Crystal & Case & Functional & Remark & Change in work function on coating (the step in the vacuum level, with no band bending) [eV] \\
\hline
bare (001) surface of the monoclinic polymorph of HfO2 & ordered monolayer of the thiol C11H25NS (R-SH → RS* + H*, R = 11-aminoundecyl, H* on a surface anion), surface density 3.79 molecules per nm², 1 in each cell & BEEF-vdW on rev-vdW-DF2 geometries & this kind of calculation missed its lab check; such changes were mostly too negative; the surface may rebuild to a lower form & -1.07 \\